BaSrRu₂O₆ (space group I-42m) | PBEsol+DMFT | largest lasting magnetic moment of any d shell in the paramagnetic regime 1.129 μ_B | largest instantaneous d-shell magnetic moment 1.815 μ_B | quasiparticle mass enhancement 1/Z 2.377
CaYNi₂As₂ (space group P-3m1), La substitutional on Ca, 1 out of 4 | PBEsol+DMFT | largest lasting magnetic moment of any d shell in the paramagnetic regime 0.061 μ_B | largest instantaneous d-shell magnetic moment 0.956 μ_B
LaNiGeN (100) (space group P4/nmm), 3.8 Å slab | PBEsol+DMFT | largest lasting magnetic moment of any d shell in the paramagnetic regime 0.039 μ_B | largest instantaneous d-shell magnetic moment 0.974 μ_B | quasiparticle mass enhancement 1/Z 1.124
CrIr₅ (010) (space group Cmmm), 17.0 Å slab | PBEsol+DMFT | largest lasting magnetic moment of any d shell in the paramagnetic regime 0.715 μ_B | largest instantaneous d-shell magnetic moment 2.133 μ_B | quasiparticle mass enhancement 1/Z 1.243
Cs₃CoH₆ (space group Fm-3m) | PBEsol+DMFT | largest lasting magnetic moment of any d shell in the paramagnetic regime 0.029 μ_B | largest instantaneous d-shell magnetic moment 1.172 μ_B
Ba2LaRhO6 (space group Fm-3m) | PBEsol+DMFT | largest lasting magnetic moment of any d shell in the paramagnetic regime 1.427 μ_B | largest instantaneous d-shell magnetic moment 1.912 μ_B
CsRh₂As₂ (101) (space group I4/mmm), 7.7 Å slab | PBEsol+DMFT | largest lasting magnetic moment of any d shell in the paramagnetic regime 0.123 μ_B | largest instantaneous d-shell magnetic moment 1.225 μ_B | quasiparticle mass enhancement 1/Z 1.102
Heusler FeCo₂Ge (space group Fm-3m) | PBEsol+DMFT | largest lasting magnetic moment of any d shell in the paramagnetic regime 2.572 μ_B | largest instantaneous d-shell magnetic moment 2.760 μ_B
L12 PtNi3 (space group Pm-3m), Li substituting for Ni, 1 in 24 | PBEsol+DMFT | largest lasting magnetic moment of any d shell in the paramagnetic regime 0.469 μ_B | largest instantaneous d-shell magnetic moment 1.060 μ_B
La₂VRh₃As₄ (space group P-4m2), neutral missing La atom, cell size N_atoms = 30 | PBEsol+DMFT | largest lasting magnetic moment of any d shell in the paramagnetic regime 1.645 μ_B | largest instantaneous d-shell magnetic moment 2.457 μ_B
BaCrS₂ (space group P4/nmm), Al substitutional on Cr, 1 out of 8 | PBEsol+DMFT | largest lasting magnetic moment of any d shell in the paramagnetic regime 4.218 μ_B | largest instantaneous d-shell magnetic moment 4.308 μ_B
Ti₂FeIr (110) (space group Fm-3m), 6.4 Å slab | PBEsol+DMFT | largest lasting magnetic moment of any d shell in the paramagnetic regime 0.509 μ_B | largest instantaneous d-shell magnetic moment 1.834 μ_B | quasiparticle mass enhancement 1/Z 1.352
CoAgCu₃ (space group I4mm), neutral Ag on the Co site, cell size N_atoms = 25 | PBEsol+DMFT | largest lasting magnetic moment of any d shell in the paramagnetic regime 1.297 μ_B | largest instantaneous d-shell magnetic moment 1.711 μ_B
clinopyroxene NaFeGe₂O₆ (001), 10.5 Å slab | PBEsol+DMFT (remark: not the ground state) | largest lasting magnetic moment of any d shell in the paramagnetic regime 4.739 μ_B | largest instantaneous d-shell magnetic moment 4.763 μ_B
Ti3In2 (space group R-3m), (10-11) surface, 7.8 Å film | PBEsol+DMFT | largest lasting magnetic moment of any d shell in the paramagnetic regime 0.605 μ_B | largest instantaneous d-shell magnetic moment 1.758 μ_B | quasiparticle mass enhancement 1/Z 1.453
MnCo₂Ge (space group Fm-3m), Ni substitutional on Ge, 1 out of 8 | PBEsol+DMFT | largest lasting magnetic moment of any d shell in the paramagnetic regime 3.388 μ_B | largest instantaneous d-shell magnetic moment 3.574 μ_B
CoIrGeSi₃ (space group Cm) | PBEsol+DMFT | largest lasting magnetic moment of any d shell in the paramagnetic regime 0.021 μ_B | largest instantaneous d-shell magnetic moment 1.285 μ_B | quasiparticle mass enhancement 1/Z 1.042
H8CdCuO4Cl4 (space group P-1), N substituting for O (2-fold site), 1 in 8 | PBEsol+DMFT | largest lasting magnetic moment of any d shell in the paramagnetic regime 0.826 μ_B | largest instantaneous d-shell magnetic moment 0.921 μ_B
CoPt (space group I4₁/amd) | PBEsol+DMFT | largest lasting magnetic moment of any d shell in the paramagnetic regime 1.162 μ_B | largest instantaneous d-shell magnetic moment 1.756 μ_B | quasiparticle mass enhancement 1/Z 2.556
MnFeSi (space group P-62m) | PBEsol+DMFT | largest lasting magnetic moment of any d shell in the paramagnetic regime 2.562 μ_B | largest instantaneous d-shell magnetic moment 2.957 μ_B
RuSn2 (space group I4/mcm) | PBEsol+DMFT | largest lasting magnetic moment of any d shell in the paramagnetic regime 0.113 μ_B | largest instantaneous d-shell magnetic moment 1.456 μ_B
MnPt₄PdAs (space group P4/mmm), neutral interstitial Pd, cell size N_atoms = 28 | PBEsol+DMFT | largest lasting magnetic moment of any d shell in the paramagnetic regime 4.154 μ_B | largest instantaneous d-shell magnetic moment 4.229 μ_B
V2Pt (space group Fmmm) | PBEsol+DMFT | largest lasting magnetic moment of any d shell in the paramagnetic regime 0.349 μ_B | largest instantaneous d-shell magnetic moment 1.933 μ_B | quasiparticle mass enhancement 1/Z 1.363
V2O5 (space group Cc), neutral O vacancy (site 4 of 5), 28-atom cell | PBEsol+DMFT | largest lasting magnetic moment of any d shell in the paramagnetic regime 0.855 μ_B | largest instantaneous d-shell magnetic moment 1.640 μ_B
Ta2V2C3 (space group C2/m), (001) surface, 5.0 Å film | PBEsol+DMFT | largest lasting magnetic moment of any d shell in the paramagnetic regime 0.264 μ_B | largest instantaneous d-shell magnetic moment 1.810 μ_B | quasiparticle mass enhancement 1/Z 1.212
Ba₃Fe₂SnO₉ (space group P4/mmm), neutral missing Ba atom (site 1 of 2), cell size N_atoms = 30 | PBEsol+DMFT | largest lasting magnetic moment of any d shell in the paramagnetic regime 3.457 μ_B | largest instantaneous d-shell magnetic moment 3.659 μ_B
CrIr (space group Cmmm), (100) surface, 11.4 Å film | PBEsol+DMFT | largest lasting magnetic moment of any d shell in the paramagnetic regime 3.930 μ_B | largest instantaneous d-shell magnetic moment 4.101 μ_B
Nb4W5 (space group I4/mmm), (100) surface, 9.6 Å film | PBEsol+DMFT | largest lasting magnetic moment of any d shell in the paramagnetic regime 0.266 μ_B | largest instantaneous d-shell magnetic moment 1.830 μ_B | quasiparticle mass enhancement 1/Z 1.071
rock-salt NbC (space group Fm-3m) | PBEsol+DMFT | largest lasting magnetic moment of any d shell in the paramagnetic regime 0.044 μ_B | largest instantaneous d-shell magnetic moment 1.653 μ_B | quasiparticle mass enhancement 1/Z 1.055
TiSnSe₂Te₂ (space group P2/m), neutral missing Se atom, cell size N_atoms = 24 | PBEsol+DMFT | largest lasting magnetic moment of any d shell in the paramagnetic regime 0.191 μ_B | largest instantaneous d-shell magnetic moment 1.524 μ_B
YMn₂Si (11-20) (space group R3m), 5.8 Å slab | PBEsol+DMFT | largest lasting magnetic moment of any d shell in the paramagnetic regime 2.421 μ_B | largest instantaneous d-shell magnetic moment 2.920 μ_B
MnGe₄Se₅, film, in (100) orientation,, ~9 Å thick, outermost Ge replaced by Sn | PBEsol+DMFT | largest lasting magnetic moment of any d shell in the paramagnetic regime 4.777 μ_B | largest instantaneous d-shell magnetic moment 4.802 μ_B